Simulation summary

the reaction SiH3CH3* → CH3* + SiH3* on Si-terminated tetragonal MoSi2(112) precovered with 12.1 O per nm², 1.24 nm² cell; rev-vdW-DF2 (remark: this method missed its lab check on clean surfaces' barriers; the layer has a lower arrangement that the search missed; the surface itself rearranges; may include a further rebuilding of the surface; only an estimate, as no saddle converged); apparent activation barrier, referenced to the gas-phase reactant: 0.70 eV
amorphous indium gallium zinc oxide with an atomic ratio of In:Ga:Zn = 4:1:1, In atom (bonded to 5 O; 2.96 Å from the defect) at an O vacancy holding one H (charge +1; as H on metal; the missing O was bonded to 3 In; nearest metals In at 2.1 Å, In at 2.2 Å, In at 2.2 Å, In at 3.0 Å and In at 3.5 Å); LAK on r2SCAN geometries (remark: such values missed their lab check, which had only other elements; a learned potential made the glass); C_Q(¹¹⁵In): -162 MHz
cubic indium oxide, Ca-on-In substitution, In position of site symmetry C2, defect charge +1; DFT (r2SCAN); radial distance R of the 4 nearest O atoms from Ca: 2.25 Å; Ca–O bond-stretching stiffness for each of the 4 O atoms closest to Ca: 5.1 eV/Å²; d(Ca–O) for the 5th–6th nearest O atoms: 2.28 Å; bond-stretching force constant k between Ca and its 5th through 6th closest O atoms: 3.9 eV/Å²
bare GaAs(110) surface, C atom (in C6H18HfN3; bonded to 3 H and N; one of 6 alike) of the adsorbed product of the step Hf(NMe2)4 → Hf(NMe2)3* + NMe2*, at a coverage of 0.74/nm²; PBEsol ΔSCF on r2SCAN+rVV10 geometries (remark: not checked against measurements; the product may have lower forms); core-level shift of C 1s, referenced to C bonded to 3 H and N in isolated Hf(NMe2)4, mean of 8 such atoms: -0.34 eV
cubic rhodium aluminide [No. 221], vacancy-mediated migration of Zr, Rh-site substitutional–vacancy pair, vacancy also on the Rh site; PBEsol on r2SCAN geometries (remark: not checked against measurements; an upper bound; activation energies built on it missed their lab check); 3D migration barrier: 3.74 eV; highest saddle-point energy for solute jumps, relative to the most stable solute–vacancy pair: 2.06 eV
Zr_Mo defect 0.7 Å below the Mo(111) surface; r2SCAN+rVV10 on rescaled rev-vdW-DF2 geometries (remark: the same calculation in rev-vdW-DF2 missed its lab check on pure metals); substitutional formation energy E_form (Zr supplied by solid zirconium, Mo removed to solid molybdenum): -0.22 eV; energy of segregation from the corresponding site 5.2 Å deep to this site (negative if favorable): -0.36 eV
wurtzite AlN [P63mc], Sc on Al's site next to a vacancy of Al, net spin 3 μB at charge 0 and 2 μB at charge -1; HISS (remark: the spin is unsure; such values missed their lab check); E(q = 0, Req of q = -1) − E(q = 0, Req of q = 0): 0.77 eV; HR factor, q = 0, starting at the q = -1 geometry: 15; energy of the effective phonon mode at charge 0, 1D configuration coordinate for the 0/-1 transition: 43 meV; E(q = -1, Req of q = 0) − E(q = -1, Req of q = -1): 0.93 eV; HR factor, q = -1, starting at the q = 0 geometry: 19; energy of the effective phonon mode at charge -1, 1D configuration coordinate for the 0/-1 transition: 43 meV
cubic trinickel silicide [No. 221], Ni vacancy migration, self-diffusion, rich conditions limited only by precipitation of the pure elements or spontaneous vacancies, not by secondary compounds; RPBE on r2SCAN geometries (remark: the same calculation in r2SCAN missed its lab check; an upper bound; diffusion in real samples may be far faster); activation energy of diffusion with equilibrium vacancies, Ni-rich: 2.38 eV; activation energy of diffusion with equilibrium vacancies, Si-rich: 1.81 eV
monoclinic zirconia [No. 14], Cr-on-Zr substitution, charge +1, spin 1/2, about C1 symmetry, nucleus: Cr with 6 O at 1.62 to 2.28 Å, part of the defect and with the most spin; r2SCAN on HSE06 geometries (remark: not checked against measurements); ⁵³Cr quadrupole coupling constant: -31.1 MHz
isolated Ag adatom at the B-type step (triangular microfacet) on Rh(111); transition-state theory on RPBE with PBEsol's prefactor (remark: the same calculation in r2SCAN+rVV10 missed its lab check on barriers); rate constant k(25 °C) per path for hops along the step's lower edge: 3.7e+06 s⁻¹; rate constant k(100 °C) per path for hops along the step's lower edge: 5.2e+07 s⁻¹; rate constant k(250 °C) per path for hops along the step's lower edge: 1.1e+09 s⁻¹; rate constant k(400 °C) per path for hops along the step's lower edge: 5.6e+09 s⁻¹
CoSi2, large monolayer island on the (111) surface, fluorite structure, unreconstructed, Wulff shape at 0 K from the A step (close-packed, with a square microfacet), the B step (close-packed, with a triangular microfacet) and the open step along [11-2]; DFT (PBEsol) (remark: the same calculation in r2SCAN+rVV10 missed its lab check); island aspect ratio (maximum width/minimum width): 1.06; ratio of total A-step length to island perimeter, LA/L_tot: 12 %; B-step fraction of the island perimeter: 52 %; proportion of the island's total edge length formed by [11-2]-oriented open steps: 36 %
amorphous indium gallium zinc oxide with an atomic ratio of In:Ga:Zn = 3:1:1, O atom (bonded to 3 In and 1 Ga; 3.69 Å from the defect) at interstitial H (charge +1; as a hydroxyl; nearest metals Zn at 2.2 Å, In at 2.4 Å, In at 2.6 Å, Ga at 2.6 Å and In at 2.9 Å); DFT (r2SCAN) (remark: not checked against measurements; a learned potential made the glass; without the cell's charged background, about 0.2 eV higher per unit of positive charge; with the core hole its sign may differ); initial-state O 1s core-level binding energy shift relative to the O average in the defect-free film: 0.44 eV; initial-state contribution to the O 1s binding energy shift, referenced to the same atom with no defect present: 0.08 eV
cubic In3AlAs4 [No. 215], K-on-Al substitution, chemically ordered alloy; DD-RSH-CAM (remark: spin-orbit coupling matters here, and is left out); (0/+) defect level above the top of the valence band: 0.17 eV; (0/+) defect level below the bottom of the conduction band: 0.98 eV
monoclinic IGZO [No. 10], W-on-In substitution neighboring a Mg-on-Zn substitution, Ga and Zn ordered in rows, charge +1, spin 1, on the In site with 6 O at a mean 2.19 Å, about C1 symmetry, nucleus: Mg with 5 O at 1.96 to 2.21 Å, part of the defect, 3.57 Å from the atom with the most spin; DD-PBE0 on HSE06 geometries (remark: sensitive to the k-mesh); ²⁵Mg NQCC: 3.49 MHz; ∫(ρ↑ − ρ↓) dV over the atom's Voronoi cell: 0.001 electrons
alpha-cristobalite SiO2 (101) surface carrying 4.9 × 10¹⁴ single silanols/cm², band of the Si-O stretch of OH bonded to Si (one mode per cell) at the reacting site after the step O-SiMe3* + GaMe3 → O-GaMe2* + SiMe4 (earlier: SiMe3(NMe2) binds at O-H and loses NMe2 as HNMe2), in-plane cell area of 1.6 nm²; rev-vdW-DF2 (remark: the product may have lower forms); average bond length for the stretching mode: 1.642 Å
Si(100)-(2×1):I with one I per dimer atom, etch step (*Si)2(*SiI)SiI + H2O(g) + H2O(g) → (*Si)2(*SiI)Si(OH) + HI(g) + H2O(g) (H2O replacing I, with a second H2O as the proton's relay), simulation cell of 1.18 nm²; HSE06-D3(BJ)//r2SCAN+rVV10 with a CCSD(T) cluster correction (remark: not checked against measurements; includes the strain of a crowded layer); co-adsorption energy of the two reactant molecules (negative if bound): -0.54 eV; energy of reaction for infinitely separated reactants and products: 0.11 eV
amorphous In-Zn-O with In:Zn = 1:5, Zn atom (with a share of the trapped electrons; neighbours O at 1.96, 1.96 and 2.13 Å; nearest metal In at 2.61 Å; 4.0 Å from the defect) at interstitial H (charge -1; as a hydroxyl; nearest metals Zn at 2.3 Å, Zn at 2.3 Å, Zn at 2.5 Å, Zn at 2.5 Å and In at 2.6 Å); r2SCAN ΔSCF (remark: not checked against measurements; a learned potential made the glass; it may ionize in a larger cell; metals trap two of the electrons, and in HSE06 such forms are almost never as stable as charge +1; without the cell's charged background, about 0.2 eV higher per unit of positive charge); Zn 2p BE shift vs. mean Zn BE of the defect-free film: 0.11 eV
4H-silicon carbide, Ti-on-Si substitution neighboring a F-on-C substitution, 4H polytype, charge 0, spin 1/2, on the hexagonal site of Si and the quasi-cubic site of C, about Cs symmetry, nucleus: Si with 4 C at 1.88 to 1.90 Å, 5.21 Å from the atom with the most spin, mean of 2 alike; DD-PBE0 on HSE06 geometries; ∫(ρ↑ − ρ↓) dV over the atom's Voronoi cell: 0.012 electrons
layered perovskite Sr5Ti4O13 (Ruddlesden-Popper) with 2 K in place of Sr and 2 Ta in place of Ti for every 2 formula units, lowest-energy configuration found, zero stress, SG C2, ideal RP axes a ≤ b, single-domain, 0 K, strain held fixed; DFT-LDA (remark: the same calculation in r2SCAN+rVV10 missed its lab check; the cell is polar, so this may be a frozen ferroelectric's response); effective dielectric constant along the b axis over a ±1 MV/cm field range: 111; electric-field-induced polarisation in the b direction under 1 MV/cm: 9.75 μC/cm²; energy stored per unit volume in a 1 MV/cm field parallel to b: 4.25 J/cm³
rhombohedral PZT 50/50 [No. 160], Bi-on-Ti substitution, chemical potentials referenced to the elemental phases; rev-vdW-DF2 with HSE06 band edges (remark: not checked against measurements); E_form (EF at midgap): 7.00 eV; defect charge state q (EF at midgap): -1 e
amorphous Ga-Zn oxide (Ga:Zn = 5:1), Ga atom (neighbours O at 1.84, 1.84 and 1.87 Å; H at 1.55 Å; nearest metal Ga at 2.78 Å; 1.55 Å from the defect) at an O vacancy holding two H (charge 0; as two H on metals; the missing O was bonded to 3 Ga; nearest metals Ga at 1.7 Å, Ga at 1.9 Å, Ga at 2.3 Å, Ga at 3.3 Å and Ga at 3.4 Å); DFT (r2SCAN) (remark: not checked against measurements; a learned potential made the glass; with the core hole its sign may differ); initial-state Ga 1s core-level binding energy shift relative to the Ga average in the defect-free film: 0.05 eV; initial-state contribution to the Ga 1s binding energy shift, referenced to the same atom with no defect present: -0.03 eV
clean h-La2O3(0001) surface, O atom (bonded to C, and to 2 La of the surface) of intact adsorbed acetic acid, at a coverage of 0.83/nm²; PBEsol ΔSCF on r2SCAN+rVV10 geometries (remark: not checked against measurements; at best metastable, as a reacted form is lower; a little less sure, as it converged slowly); O 1s core-electron binding energy shift (ΔCEBE) relative to O bound to C in an isolated AcOH molecule: -3.23 eV
amorphous indium gallium zinc oxide with an atomic ratio of In:Ga:Zn = 1:3:6, Ga atom (bonded to 4 O; 3.27 Å from the defect) at an O vacancy holding one H (charge +1; as H on metal; the missing O was bonded to 1 Ga and 3 Zn; nearest metals Zn at 1.6 Å, Ga at 2.3 Å, Zn at 2.5 Å, Ga at 3.0 Å and Zn at 3.2 Å); DFT (r2SCAN) (remark: such values missed their lab check; a learned potential made the glass); C_Q (e²qQ/h) of ⁷¹Ga: 10.1 MHz; ηQ: 0.52
tetragonal barium titanate [No. 99], cleavage on the (001) plane, tetragonal perovskite, cleaved between planes 1.97 Å apart, O-terminated on one face and Ba-terminated on the other; PBEsol on rescaled r2SCAN geometries (remark: not checked against measurements; may be of another magnetic state; in r2SCAN the structure is unstable, or nearly so, even before it's strained); ideal cleavage strength (rigid separation, estimated at the opening where the r2SCAN stress peaks): 13.3 GPa